an O vacancy holding one H in amorphous In-Ga-Zn oxide (In:Ga:Zn = 1:1:4), charge -1, with H bonded to Ga at 1.60 Å, In at 2.21 Å, and 2.56 Å from the nearest O
functional: r2SCAN
remark: a learned potential made the glass; this method's wavenumbers just missed their lab check
frequency of the highest harmonic H mode: 1770 cm^-1
Bader charge of H: -0.48 e

adsorbate-free monoclinic ZrO2(-111) surface, ordered monolayer of the amine C18H39N (R-NH2 → RNH2*, R = octadecyl), packing density 2.25 molecules/nm², 1 per supercell
functional: rev-vdW-DF2
remark: not checked against measurements
reaction energy per molecule relative to the uncoated surface and gas-phase molecules (negative = favorable): -2.78 eV
monolayer formation energy per unit area from the uncoated surface and the gas (negative if favourable): -6.3 eV/nm²

SiH4 adsorbed on bare monoclinic HfO2(-111), coverage 0.76 per nm², intact
functional: RPA+rSE@PBEsol//r²SCAN+rVV10
remark: not checked against measurements; at best metastable, as a reacted form is lower in r2SCAN+rVV10
adsorption energy, defined as E(adsorbate/surface) − E(surface) − E(free adsorbate): -0.72 eV

amorphous ternary oxide containing indium and zinc in a mole ratio of 2 to 1, O atom (neighbours Zn at 1.99 Å (which has 4 O), In at 2.13 Å (5 O), In at 2.19 Å (7 O), In at 2.37 Å (5 O); 2.57 Å from the defect) at an O vacancy holding two H (charge 0; as two H on metals; the missing O was bonded to 4 In; nearest metals In at 2.1 Å, In at 2.2 Å, In at 2.7 Å, In at 3.0 Å and In at 3.5 Å)
functional: HSE06 ΔSCF on r²SCAN geometries
remark: not checked against measurements; a learned potential made the glass; the structure isn't a minimum in HSE06
ΔBE(O 1s) relative to the O mean in the defect-free film: -0.68 eV

c-boron phosphide, lanthanum substitutional on boron (LaB), charge q = 0, with off-site relaxation of La, n_def = 1×10²⁰ cm⁻³
functional: r²SCAN + T-matrix and Boltzmann transport
remark: this method missed its lab check; rough, as an atom is too loosely held to be harmonic
relative decrease in lattice thermal conductivity κL at 300 K: 81 %
added lattice thermal resistivity Δ(1/κL) at 300 K: 8.8 m K/kW

gaseous Co(C8H5F3NO)3 (C8H5F3NO has SMILES [O-]C(=Cc1ccccn1)C(F)(F)F), from the crystal with space group P21/c, 4 formula units per primitive cell
functional: rev-vdW-DF2
μ: 8.26 D
mean distance between bonded cobalt and oxygen atoms: 1.891 Å
mean distance between bonded cobalt and nitrogen atoms: 1.949 Å

low-density amorphous structure of InGaZnO4 at 5.53 grams per cubic centimetre, Ga atom (bonded to 4 O; 3.94 Å from the defect) at interstitial H (charge -1; as H on metal; nearest metals In at 1.9 Å, In at 2.0 Å, In at 3.6 Å, In at 3.7 Å and In at 3.7 Å)
functional: r2SCAN
remark: such values missed their lab check; a learned potential made the glass; usually not the lowest form at this charge
⁷¹Ga quadrupolar coupling constant C_Q: 14.0 MHz
electric-field-gradient (EFG) asymmetry η: 0.89

the gas-phase dissociative electron attachment e⁻ + RhOBr → RhO + Br⁻
functional: B2GP-PLYP-D3(BJ)//ωB97X-D3(BJ)
remark: not checked against measurements
reaction threshold energy from thermochemistry at 0 K: -0.40 eV

CsCl-type YAl, after r2SCAN structural relaxation
functional: PBEsol
⟨vF⟩: 6.17 ×10⁵ m/s

gaseous CrO(OH), name: hydroxooxochromium
functional: ωB97X-D3(BJ)
ZPE: 0.424 eV

rutile TiO2 with 1 Al for Ti and 1 Ta for Ti in 8 formula units, lowest arrangement found, (001) film at -2% biaxial strain, space group Cm, the ideal rutile cell's axes a ≤ b, single domain at 0 K and fixed strain
functional: r²SCAN+rVV10 with PBEsol's Born charges and ε∞
remark: this method missed its lab check; the cell is polar, so this may be a frozen ferroelectric's response; undoped rutile TiO2 comes out much too soft
mean static dielectric constant ε0: 109
out-of-plane static dielectric constant: 85.8
static εr (E ∥ a): 121
static permittivity εb: 121
static permittivity parallel to the c axis: 85.8

one F atom replacing one O atom in amorphous In-Zn oxide (In:Zn atomic ratio 1:5), at the oxygen position bound to zinc at 2.02, 2.04 and 2.05 Å and to indium at 2.30 Å before defect formation
functional: DD-PBE0
remark: a learned potential made the glass; not checked against measurements; one site in one model; the ion has left its site, so it's more like an interstitial near a neutral vacancy
(+/−) CTL below the CBM: -0.41 eV